Computed values

Calculations on K$_{2}$Na(SCN)$_{3}$ (space group R3, rhombohedral) with r2SCAN, of the electrons alone, at long wavelengths yield a refractive index of 1.584 and a birefringence of 0.150.
With r2SCAN, of the electrons alone, at long wavelengths, we obtain for Hg(IO3)2 (space group P21) a refractive index of 2.071 and a birefringence of 0.322.